Calculated properties

HSE06 gives MnCd2S3 (I-4m2) a calculated Eg of 2.54 eV.

PBE gives ordered CdSe0.25Te0.75 (R3m) (under an applied pressure of 4 GPa) a calculated Eg of 0.41 eV.

r2SCANh predicts that ordered Mg0.6Zn0.4Se (I4/mmm) has a calculated Eg of 0.97 eV.

GFN1-xTB (tight binding) predicts that ordered WS0.75Se1.25 (Cm) (+1.5% biaxial strain in (100), no Poisson relaxation) has a calculated Eg of 1.40 eV.